Calculated properties

PBE+D3(BJ) gives a 2D sheet of NbMoS₄ (Pmma, orthorhombic) (1L nanosheet) an average nearest-neighbour interatomic distance of 2.421 Å, a height difference Δz between the highest and lowest atoms of 3.135 Å, an a of 3.245 Å and a b of 5.625 Å.

GFN1-xTB (tight binding) gives ordered Mo₀.₇₅W₀.₂₅S₂ (Imm2, orthorhombic) (remark: doubtful: it relaxed to a cell whose proportions differ from the given one's by over 8%) a computed max. energy gap near EF of 1.032 eV and a computed occupied-unoccupied gap of 1.032 eV.

DFT-PBEsol gives a neutral Nb interstitial in YGe2NbO8 (I-4) (24-atom cell) a computed max. energy gap near EF of 1.793 eV and a computed occupied-unoccupied gap of 0.000 eV.

DFT (LDA) gives the neutral point defect V_N (site 1 of 2) in Zr₄CN₃ (Pmmm, orthorhombic) (pure-element reservoirs, 32-atom supercell) (remark: doubtful: it includes the strain energy of another functional's geometry) an energy of formation of 3.9 eV.